Calculated properties

Calculations on tungsten diffusion by exchange with a vacancy in NiSi (Pnma) (on Ni's site, paired with a vacancy of Ni, axes b < a < c) with DFT-r2SCAN yield a Bader charge on W in the most stable configuration of 0.19 e, a m_W, lowest-energy state of 0.0 μB, a defect relaxation volume in the ground state of 4.1 Å^3, a d$_{min}$(W-Si) in the lowest-energy configuration of 2.37 Å and a d$_{min}$(W-Ni) in the lowest-energy configuration of 2.67 Å.
With ωB97M-V/C-PCM//B3LYP-D4, we obtain for H$_{3}$O⁺-promoted acid hydrolysis of the Si–N bond at the SiF$_{2}$-NH unit of the silicon nitride model ring SiF$_{2}$NH(SiH$_{2}$NH)$_{2}$ in water (3 further explicit waters, etchant at 1 mol/L, associative path) (remark: this method missed its lab check) a G$_{rel}$ of the reactant complex (RC) at 25 °C, with the infinitely separated reactants set to zero of 44.0 kJ/mol, a ΔG‡(TS1) vs. separated reactants (Si–O formation, 25 °C) of 51.0 kJ/mol, a G(first intermediate, adduct) − G(separated reactants) at 25 °C of 44.2 kJ/mol, a G(INT2, adduct) − G(separated reactants) at 25 °C of 52.4 kJ/mol, a ΔG(TS3, 2 H transfers) vs. separated reactants at 25 °C of 61.2 kJ/mol and a G(INT3, adduct) − G(separated reactants) at 25 °C of 28.2 kJ/mol.
Calculations on the aqueous conversion of [Ni(C6H4O2)(OH)(H2O)3]⁻ (octahedral, triplet, ligand bound by 2 phenolic O) to [Ni(C6H4O2)(OH)(H2O)2]⁻ (square pyramidal, triplet, ligand bound by 2 phenolic O) (balanced by liquid water; ligand, in any protonation state: catecholate) with PBE0-D3(BJ)/SMD//B3LYP-D4 with no outer waters (remark: not checked against measurements) yield a standard Gibbs free energy change at 25 °C of 1.8 kJ/mol.
With PBEsol ΔSCF on r2SCAN+rVV10 geometries, we obtain for a C atom (bonded to O and 2 C) of intact adsorbed hexafluoroacetylacetone (enol) on (2×2)-O_hcp/Ru(0001) at θ_O = 0.25 (coverage 0.99 per nm²) (remark: not checked against measurements) a core-level C 1s binding-energy shift (relative to C bonded to O and 2 C in gaseous Hhfac, 1.31, 1.36 and 1.52 Å from its heavy neighbours, after adding the adsorbate-free surface's work function) of -3.18 eV.
With HSE06 on r2SCAN geometries, we obtain for an O atom (bonded to 1 In, 1 Ga and 1 Zn at 1.88 to 2.30 Å) in reduced-density amorphous InGaZnO$_{4}$ (ρ = 4.75 g cm⁻³) (defect-free, quenched sample 8) (remark: such values missed their lab check; a learned potential made the glass) an electric quadrupole coupling constant C_Q of the O-17 nucleus of 5.13 MHz.
With RPBE on r2SCAN geometries, we obtain for silicon diffusion by exchange with a vacancy in NbN (P$\bar{6}$m2) (on Nb's site, paired with a vacancy of Nb, rich limits set by the pure elements or spontaneous vacancies, ignoring other compounds) (remark: the same calculation in r2SCAN missed its lab check; diffusion in real samples may be far faster) an E$_{a}$ for diffusion, equilibrium c$_{v}$, Nb-rich of 4.96 eV and an E$_{a}$ for diffusion, equilibrium c$_{v}$, N-rich of 3.05 eV.
Calculations on the aqueous equilibrium [In(NO3)(H2O)5]²⁺ + NO3⁻ ⇌ [In(NO3)2(H2O)4]⁺ + H2O (ligand, in any protonation state: nitrate) with ωB97M-V/SMD//B3LYP-D4 with 12 explicit outer waters (remark: this method missed its lab check; the method's mean absolute error on like measurements is 1.8 log units) yield a log10 of the complex formation constant at 25 °C of 1.5 and a standard reaction free energy ΔG° at 25 °C of -8.5 kJ/mol.
Calculations on SiH$_{4}$ on alpha-cristobalite SiO$_{2}$(101) bearing 4.9 surface Si-H bonds per nm² (coverage 0.61 per nm², intact) with RPBE-D3//r2SCAN+rVV10 (remark: not checked against measurements) yield an adsorption energy, negative when adsorption is favourable of -0.18 eV.
Calculations on Sn on B's site beside a vacancy of N in free-standing monolayer h-BN with rev-vdW-DF2 yield a most stable charge state for E$_{F}$ at midgap of 0.00 e.
Calculations on Cu$_\text{i}$ in rutile TiO$_{2}$ with r2SCAN with HSE06 band edges + a polaron self-interaction correction (remark: a lower state may be missing; less sure for a partly filled d or f shell; the host's gap is unsure) yield a (0/+) thermodynamic transition level above the valence band edge of 3.27 eV and a donor ionization energy (0/+) of 0.11 eV.
With ωB97M-V//r2SCAN+rVV10 with a CCSD(T) cluster correction, we obtain for the etch step (*Si)SiHF2 + HF(g) + H2O(g) → *SiH + H2O(g) + SiHF3(g) (HF breaking the last Si-Si back bond, with H2O as the proton's relay) on Si(111), with one H on each top Si atom (1.15 nm² cell) (remark: not checked against measurements) a co-adsorption energy of both molecules before reaction (negative if bound) of -0.77 eV, a ΔE$_{r}$ from isolated reactants to desorbed products of -1.46 eV, a reaction energy before product desorption, relative to the separated reactants of -1.80 eV and an E$_{des}$,total (both gaseous products) of 0.34 eV.
Calculations on an O atom (bonded to 1 In and 3 Zn; 2.78 Å from the defect) at interstitial H (charge -1; as a hydroxyl; nearest metals In at 2.6 Å, In at 2.6 Å, Zn at 2.7 Å, Zn at 2.8 Å and Zn at 3.0 Å) in amorphous In-Ga-Zn oxide (In:Ga:Zn = 2:1:2) with DFT-r2SCAN (remark: not checked against measurements; a learned potential made the glass; it may ionize in a larger cell; metals trap two of the electrons, and in HSE06 such forms are almost never as stable as charge +1; includes a lasting rearrangement of the glass; without the cell's charged background, about 0.2 eV higher per unit of positive charge; with the core hole its sign may differ) yield an O 1s binding energy shift in the initial-state approximation, relative to the O mean in the pristine film of -0.33 eV and an initial-state chemical shift of the O 1s XPS binding energy from the same atom's defect-free value of -0.33 eV.
With r2SCAN+rVV10, we obtain for a top Mg atom (originally bonded to 5 F) carrying 2 CH3 (the surface has 2 F fewer) on MgF$_{2}$(110) slab (1.58 nm² cell) a net Bader charge on the Mg atom of 1.77 e, a total Bader charge on the ligands of -1.62 e, an outward displacement Δz of the magnesium atom of 0.19 Å, a shortest bond length between the Mg atom and the surface of 1.99 Å and a number of bonds still linking the Mg atom to the surface of 4.
Calculations on the gas-phase reaction SiH3(NH2) → SiH2(NH2) + H with PBE0-D3(BJ) yield a bond dissociation enthalpy (BDE) at 298 K of 358.1 kJ/mol and a reaction entropy ΔS$_{r}$ (298 K, 1 bar) of 114 J/(mol K).
With r2SCAN+rVV10, we obtain for trisilylamine adsorbed on fluorinated monoclinic ZrO2(-111), with 18.0 F per nm² (coverage 0.75 per nm², intact) (remark: not checked against measurements; the surface is metastable, as it has a lower form; a bond of the surface opens) an adsorption energy, negative when adsorption is favourable of -0.64 eV.
Calculations on aqueous [CoF(H2O)5]²⁺ (octahedral, singlet) with ωB97M-V/SMD//B3LYP-D4 with no outer waters yield an IAO charge on Co of 1.55 e, a fluorine ligand partial charge from intrinsic atomic orbital analysis of -0.66 e, an average IAO charge per water ligand of 0.22 e and a highest IAO charge on any H atom of 0.456 e.